At the optB88-vdW//rev-vdW-DF2 level, the reaction SiO* → O* + Si* on Al-terminated θ-CuAl2(001) (remark: the same calculation in rev-vdW-DF2 missed its lab check) shows an activation energy from the adsorbed reactant of 0.49 eV and a TS energy vs. gas-phase reactant of -2.15 eV.